Calculated properties

compound  space group  system  lab value  theory  calculated band gap [eV]
orthorhombic ZnGeN2  Pna21  on the r2SCAN structure  band gap = 3.2 eV  GLLB-SC  3.09
CuSO4·5H2O  P-1  r2SCAN+rVV10 optimized structure  -  r²SCANh  3.42
I6Pb5S2  C2/m  -  optical gap = 2.0 eV (approximate value, reflection spectra)  HSEsol  2.37
Mn3Ta2O8  I41/a  -  -  optB88-vdW  1.59